Simulation summary

GGA-PBEsol predicts that a Zr atom occupying a Sn lattice site (Zr_Sn) in OSSn (space group P2_13) (1 in 8) has a cell length a of 5.726 Å, an average distance from the dopant site to its 3 nearest neighbors of 2.070 Å and a lattice volume change on a per-atom basis of -0.098 %.